Simulation summary

Q: What does HSE06 give for the Zn-Mg pair (ZnGa–MgGa) in zinc-blende gallium monophosphide in F$\bar{4}$3m (charge -1, spin 1/2, about Cs symmetry, nucleus: P with 3 Ga at 2.34 to 2.36 Å and 1 Zn at 2.40 Å, 3.68 Å from the atom with the most spin) (remark: probably depends on the cell's size)?
A: The spin density integrated over the atom's Voronoi cell is 0.139 electrons, the spin-up minus spin-down s occupation in the atom's PAW sphere is 0.006 electrons and the p-projected spin magnetization within the atom's PAW sphere is 0.085 electrons.

Task: estimate the PBEsol on HSE06 geometries result for the S-Pt pair (SSi–PtSi) in diamond cubic elemental silicon in Fd$\bar{3}$m (charge +1, spin 1/2, about C1 symmetry, nucleus: Si with 4 Si at 2.35 to 2.37 Å, 5.92 Å from the atom with the most spin).
Answer: spin density integrated over the atom's Voronoi cell 0.024 electrons

Task: estimate the r2SCAN on HSE06 geometries result for the Sr-Sn pair (SrHf–SnHf) in monoclinic hafnium(IV) oxide in P2$_1$/c (charge -1, spin 1/2, about C1 symmetry, nucleus: Hf with 7 O at 1.98 to 2.33 Å, 2.19 Å from the atom with the most spin) (remark: this charge is never the stable one).
Answer: spin density integrated over the atom's Voronoi cell -0.013 electrons

Q: What does PBEsol on HSE06 geometries give for the O-Ti pair (O$_{\mathrm{i}}$–Ti$_{\mathrm{Ga}}$) in beta-gallium sesquioxide in C2/m (charge 0, spin 1/2, on the Ga site with 6 O at a mean 2.00 Å, about C1 symmetry, nucleus: Ti with 7 O at 1.92 to 2.22 Å, part of the defect, 1.93 Å from the atom with the most spin) (remark: this charge is never the stable one)?
A: The spin density integrated over the atom's Voronoi cell is -0.013 electrons.

Task: estimate the HSE06 result for Bi on Ge's site next to a vacancy of Ge in diamond-cubic Ge in Fd-3m (at the measured lattice, charge -2, spin 1/2, about Cs symmetry, nucleus: Ge with 4 Ge at 2.45 to 2.46 Å, 4.26 Å from the atom with the most spin, mean of 2 alike) (remark: probably depends on the cell's size; sensitive to the k-mesh).
Answer: spin density integrated over the atom's Voronoi cell 0.018 electrons, spin-up minus spin-down s occupation in the atom's PAW sphere 0.001 electrons and p-projected spin magnetization within the atom's PAW sphere 0.010 electrons

Task: estimate the r2SCAN on HSE06 geometries result for the H-B pair (H$_{\mathrm{i}}$–B$_{\mathrm{Si}}$) in HfSiO$_4$ (hafnium(IV) silicate) in I4$_1$/amd (charge -1, spin 1/2, about C1 symmetry, nucleus: Hf with 8 O at 2.10 to 2.35 Å, 3.41 Å from the atom with the most spin) (remark: this charge is never the stable one).
Answer: spin density integrated over the atom's Voronoi cell 0.021 electrons

Task: estimate the PBEsol on HSE06 geometries result for Os on the Si site (OsSi) in beta-trisilicon tetranitride in P6$_3$/m (charge +1, spin 1/2, about Cs symmetry, nucleus: Si with 4 N at 1.71 to 1.75 Å, 3.06 Å from the atom with the most spin, mean of 2 alike).
Answer: spin density integrated over the atom's Voronoi cell 0.006 electrons

Q: What does r2SCAN on HSE06 geometries give for the H-Ti pair (H$_{\mathrm{i}}$–Ti$_{\mathrm{Hf}}$) in HfZrO$_4$ (hafnium zirconate) in Pc (polar orthorhombic phase, Hf and Zr in alternate (001) planes, charge 0, spin 1/2, about C1 symmetry, nucleus: Ti with 7 O at 2.08 to 2.36 Å and 1 H at 2.30 Å, part of the defect and with the most spin)?
A: The spin density integrated over the atom's Voronoi cell is 0.883 electrons.

Task: estimate the DD-PBE0 on HSE06 geometries result for F on C's site next to Mg on Si's site in 4H-SiC in P63mc (4H polytype, charge 0, spin 1/2, on the hexagonal site of C and the quasi-cubic site of Si, about C1 symmetry, nucleus: Si with 4 C at 1.88 to 1.89 Å, 2.92 Å from the atom with the most spin) (remark: this charge is never the stable one).
Answer: spin density integrated over the atom's Voronoi cell 0.022 electrons

Task: estimate the HSE06 result for the Sr-Nb pair (SrZr–NbZr) in baddeleyite (zirconium(IV) oxide) (charge -2, spin 1/2, about C1 symmetry, nucleus: Zr with 7 O at 1.99 to 2.31 Å, 3.92 Å from the atom with the most spin).
Answer: spin density integrated over the atom's Voronoi cell 0.018 electrons, spin-up minus spin-down s occupation in the atom's PAW sphere 0.001 electrons and integrated d spin density inside the atomic PAW sphere 0.014 electrons

Q: What does PBEsol on HSE06 geometries give for Ca on Ga's site next to In on Ga's site in wurtzite GaN in P63mc (charge +1, spin 1, about Cs symmetry, nucleus: Ga with 4 N at 1.93 to 1.95 Å, 4.67 Å from the atom with the most spin, mean of 2 alike)?
A: The spin density integrated over the atom's Voronoi cell is 0.003 electrons.

Q: What does HSE06 give for Y on the Sn site (YSn) in tetragonal rutile tin(IV) oxide (charge 0, spin 1/2, about Cs symmetry, nucleus: Sn with 6 O at 1.99 to 2.15 Å, 2.15 Å from the atom with the most spin)?
A: The spin density integrated over the atom's Voronoi cell is -0.006 electrons, the spin-up minus spin-down s occupation in the atom's PAW sphere is -0.003 electrons, the p-projected spin magnetization within the atom's PAW sphere is -0.006 electrons, the integrated d spin density inside the atomic PAW sphere is -0.003 electrons and the atomic f spin population ρ$_f$ (PAW sphere) is 0.001 electrons.

Task: estimate the PBEsol on HSE06 geometries result for Hg on the Si site (HgSi) in zinc-blende SiGe (an ordered alloy, charge +1, spin 3/2, about Td symmetry, nucleus: Ge with 3 Si at 2.38 Å and 1 Hg at 2.59 Å, 2.59 Å from the atom with the most spin, mean of 4 alike) (remark: the ground state is unsure; probably depends on the cell's size; sensitive to the k-mesh).
Answer: spin density integrated over the atom's Voronoi cell 0.172 electrons

Task: estimate the r2SCAN on HSE06 geometries result for As on Ga's site next to Ga on As's site in zinc-blende GaAs in F-43m (charge -1, spin 1/2, about C3v symmetry, nucleus: Ga with 4 As at 2.45 to 2.46 Å, 9.32 Å from the atom with the most spin) (remark: this charge is never the stable one).
Answer: spin density integrated over the atom's Voronoi cell 0.002 electrons

Task: estimate the DD-PBE0 on HSE06 geometries result for the vacancy-Al pair (VO–AlLa) in hexagonal lanthanum sesquioxide (charge +1, spin 1/2, on the O site with 6 La at a mean 2.73 Å, about Cs symmetry, nucleus: La with 7 O at 2.32 to 2.73 Å, 7.43 Å from the atom with the most spin, mean of 2 alike).
Answer: spin density integrated over the atom's Voronoi cell 0.001 electrons

Q: What does r2SCAN on HSE06 geometries give for the H-vacancy pair (H$_{\mathrm{i}}$–Vac$_{\mathrm{Al}}$) in theta-aluminum(III) oxide (charge -1, spin 1/2, on the Al site with 4 O at a mean 1.77 Å, about Cs symmetry, nucleus: Al with 4 O at 1.73 to 1.79 Å, 3.19 Å from the atom with the most spin)?
A: The spin density integrated over the atom's Voronoi cell is -0.001 electrons.